DFT results

[HSE06] SiO2 on polar-face GaN, N atom (bonded to 1 Si at 1.77 Å and 3 Ga at 1.98 to 2.04 Å; bonded to the added Si; 1.4 Å into the GaN from the interface at the Ga face (0001) of GaN) at a Ga dangling bond (backed by three N) with Si in place of the Ga (charge +1; spin moment 1 μB; 0.8 Å into the GaN from the interface at the Ga face (0001) of GaN) in a stack (remark: one small model of the interface): IAO atomic charge of nitrogen in the electronic ground state = -0.90 e
[HSE06] SiO2 on Si3N4, N atom (bonded to 2 Si at 1.69 to 1.75 Å and 1 Al at 1.76 Å; bonded to the added Al; 3.0 Å into the amorphous Si3N4 from the interface) at a Si dangling bond (backed by three N) with Al in place of the Si (charge 0; 1.8 Å into the amorphous Si3N4 from the interface) in a stack (remark: one small model of the interface): IAO atomic charge of nitrogen in the electronic ground state = -1.16 e
[HSE06] epitaxial Al0.25Ga0.75N constrained to the in-plane lattice of its GaN(0001) substrate, N atom (bonded to 3 Ga at 1.91 to 1.95 Å and 1 Al at 1.92 Å; 2.3 Å from the defect's centre; 6.1 Å into the Al0.25Ga0.75N from the interface at the Ga face (0001) of GaN) at interstitial H (charge -1; 4.8 Å into the Al0.25Ga0.75N from the interface at the Ga face (0001) of GaN) in a stack (remark: one small model of the interface; the alloy is an ordered stand-in): IAO atomic charge of nitrogen in the electronic ground state = -0.90 e
[HSE06] Si3N4 on polar-face Al0.25Ga0.75N, N atom (bonded to 2 Si at 1.70 to 1.73 Å and 1 Ga at 1.86 Å; 2.9 Å from the defect's centre; 1.1 Å into the amorphous Si3N4 from the interface at the metal face (0001) of Al0.25Ga0.75N) at an N dangling bond (backed by two Si and one Al) with Se in place of the N (charge 0; 1.4 Å into the amorphous Si3N4 from the interface at the metal face (0001) of Al0.25Ga0.75N) in a stack (remark: one small model of the interface): IAO atomic charge of nitrogen in the electronic ground state = -1.07 e
[HSE06] amorphous Al2O3 on amorphous InGaZnO4, added N atom (bonded to 2 O at 1.31 to 1.33 Å and 1 In at 2.17 Å; 1.5 Å into the amorphous Al2O3 from the interface) at an O vacancy with added N (charge +4; spin moment 1 μB; 1.5 Å into the amorphous Al2O3 from the interface) in a stack (remark: one small model of the interface; includes a wider rearrangement of the stack; an unsure alignment; atoms move off their sites): IAO atomic charge of nitrogen in the electronic ground state = 0.13 e